compound, space group, functional, result
Y₂Cu₃, "Cmcm, orthorhombic", r2SCAN, avg. Bader vol. (Y) 16.9 Å³; avg. Bader vol. (Cu) 21.4 Å³
Li₄MgSeO₆, "C2, monoclinic", r2SCAN, avg. Bader vol. (Li) 2.9 Å³; avg. Bader vol. (Mg) 4.4 Å³; avg. Bader vol. (Se) 6.3 Å³; avg. Bader vol. (O) 13.5 Å³
GdAl₂₂O₃₄, "P1̄, triclinic", r2SCAN, avg. Bader vol. (Gd) 28.5 Å³; avg. Bader vol. (Al) 3.3 Å³; avg. Bader vol. (O) 14.3 Å³
ScCrAsO₆, "P4₂nm, tetragonal", r²SCAN+U, avg. Bader vol. (Sc) 8.0 Å³; avg. Bader vol. (Cr) 7.0 Å³; avg. Bader vol. (As) 6.0 Å³; avg. Bader vol. (O) 11.7 Å³
Mg3Ga4Al7, C2/m, r2SCAN, avg. Bader vol. (Mg) 7.3 Å³; avg. Bader vol. (Ga) 31.4 Å³; avg. Bader vol. (Al) 15.3 Å³
NiCo3Te8, R-3m, r²SCAN+rVV10, avg. Bader vol. (Ni) 12.3 Å³; avg. Bader vol. (Co) 11.9 Å³; avg. Bader vol. (Te) 29.4 Å³
PdAg₂Au, "F4̄3m, cubic", r2SCAN, avg. Bader vol. (Pd) 16.5 Å³; avg. Bader vol. (Ag) 15.8 Å³; avg. Bader vol. (Au) 18.9 Å³
CrPd₁₄Au, "P4/mmm, tetragonal", r2SCAN, avg. Bader vol. (Cr) 10.7 Å³; avg. Bader vol. (Pd) 15.2 Å³; avg. Bader vol. (Au) 16.8 Å³
BaSrCa2Pd, P4/mmm, r2SCAN, avg. Bader vol. (Ba) 38.0 Å³; avg. Bader vol. (Sr) 57.9 Å³; avg. Bader vol. (Ca) 28.2 Å³; avg. Bader vol. (Pd) 59.7 Å³
TiAs₂O₇, "P2₁/c, monoclinic", r2SCAN, avg. Bader vol. (Ti) 6.8 Å³; avg. Bader vol. (As) 7.7 Å³; avg. Bader vol. (O) 16.0 Å³
KTl₂Cl₄, "C2/m, monoclinic", r²SCAN+rVV10, avg. Bader vol. (K) 21.2 Å³; avg. Bader vol. (Tl) 28.8 Å³; avg. Bader vol. (Cl) 33.8 Å³
RbBaMoF₆, "P3̄1c, trigonal", r²SCAN+U, avg. Bader vol. (Rb) 26.7 Å³; avg. Bader vol. (Ba) 27.5 Å³; avg. Bader vol. (Mo) 13.4 Å³; avg. Bader vol. (F) 17.1 Å³
CaCu5-type LaCu₅, -, r2SCAN, avg. Bader vol. (La) 20.9 Å³; avg. Bader vol. (Cu) 14.5 Å³
CaLaCuSi3, Fmmm, r2SCAN, avg. Bader vol. (Ca) 14.2 Å³; avg. Bader vol. (La) 22.6 Å³; avg. Bader vol. (Cu) 18.4 Å³; avg. Bader vol. (Si) 23.5 Å³
CoFe2F8, I-42m, r²SCAN+U, avg. Bader vol. (Co) 9.5 Å³; avg. Bader vol. (Fe) 7.2 Å³; avg. Bader vol. (F) 12.2 Å³
C₁₂H₈Cl₂N₄Ni, "Fdd2, orthorhombic", r²SCAN+rVV10, avg. Bader vol. (Ni) 9.7 Å³; avg. Bader vol. (C) 10.2 Å³; avg. Bader vol. (N) 17.1 Å³; avg. Bader vol. (H) 5.8 Å³; avg. Bader vol. (Cl) 27.9 Å³